Crystal, Symmetry, Theory, Result
Mn2FeWO6, P1, r2SCAN+U, "largest atomic magnetic moment 4.17 μB; μ_0M 0.00 T; lowest energy among non-FM spin configurations, referenced to FM -27 meV per magnetic atom"
KGdSc4S6, P-3m1, r²SCAN, "largest atomic magnetic moment 7.01 μB; μ_0M 0.00 T; absolute spin polarisation at the Fermi level 0.0 %; lowest energy among non-FM spin configurations, referenced to FM -16 meV per magnetic atom"